Computed values

| formula | space group | theory | Hg2SeTe–Hg2STe mixing energy (I-42d endmembers as reference) [meV atom⁻¹] |
|---|---|---|---|
| Hg8 S1 Se3 Te4 | C2 | DFT (LDA) | 0.965 |
| Hg4SeSTe2 | C2 | DFT-r2SCAN | 0.716 |
| Hg8 S3 Se1 Te4 | C2 | DFT (LDA) | 0.915 |